Calculated properties

[MACE-MPA-0 (machine-learned potential)] Ru3Co5Si8 (space group No. 8): volume = 12.5 Å³/atom
[rev-vdW-DF2] IrCu2Al6 (space group No. 139), under 3 GPa: density of states within about 0.2 eV of the Fermi level = 0.325 states/eV per atom
[PBE+D3] ordered In0.5Ga0.5Sb (space group No. 156), uniaxial ε_[11-20] = +2%, ε_⊥ = 0: lowest optical phonon at the zone centre (negative if imaginary) = 59.97 cm⁻¹
[PBE+D3(BJ)] BiVSe4 (space group No. 187): formation energy = -0.23 eV/atom
[PBE+D3(BJ)] ZrMo2O8 (space group P-3m1), +1.5% biaxial strain in the (0001) plane, other dimensions held (remark: without LO-TO splitting): highest zone-center phonon frequency = 969 cm-1
[MACE-MPA-0 (machine-learned potential)] TaMn6Al3As3 (space group No. 187), -2.4% (0001) biaxial strain: volume = 13.5 Å³/atom
[DFT-PBEsol] ordered Sn0.25Si0.75 (space group No. 42), -1.5% (010) biaxial strain: volume = 24.1 Å³/atom
[DFT-r2SCAN] TaSbO5 (space group No. 107), under 7.5 GPa: calculated band gap = 2.67 eV
[DFT-PBE] Na3VP2Cl2 (space group No. 42): lattice constant a = 8.666 Å, lattice constant b = 8.894 Å, lattice constant c = 11.96 Å, density = 1.822 g/cm³, mean distance to the nearest neighbour = 2.434 Å
[DFT-PBE] Mn4O3S3 (space group No. 155) (remark: doubtful: the gap is so narrow that the bands may be crossed or inverted): calculated smallest direct gap = 0.175 eV
[HSE06@PBE] KNaO (space group No. 216): calculated smallest direct gap = 3.338 eV
[DFT-r2SCAN] RuTi (space group Pm-3m), on the lattice of RuAl: density of states within about 0.2 eV of the Fermi level = 0.230 states/eV per atom, mean Fermi velocity = 8.111 10⁵ m/s
[DFT-PBE] Ru3O (space group P-31c), on the lattice of Mo3O: density of states within about 0.4 eV of the Fermi level = 1.026 states/eV per atom
[DFT-PBEsol] ordered Al0.25In0.75As0.25Sb0.75 (space group No. 160): lattice constant a = 8.941 Å, lattice constant c = 10.91 Å, density = 5.354 g/cm³, mean distance to the nearest neighbour = 2.637 Å
[PW91] ordered NaTa0.5Nb0.5O3 (space group No. 148) (remark: doubtful: it includes the strain energy of another functional's geometry): formation energy = -2.68 eV/atom
[PBE+D3(BJ)] ScSbSTe2 (space group R3m): bulk modulus = 36 GPa